Simulation summary

Within r²SCAN, monoclinic wolframite-type CuWO4 [P2/c] (+1% biaxial strain in the (010) plane) (remark: not the ground state; doubtful: two programs disagree under PBEsol) is found to have a mean in-plane stress, positive in tension of 2.072 GPa.